Compound; Space group; Theory; Minimum direct band gap (evGW0) [eV]
GaSi2P; R3m; evGW0 from r2SCAN; 2.20
cubic perovskite RbCaH3; -; evGW0 from r2SCAN; 6.66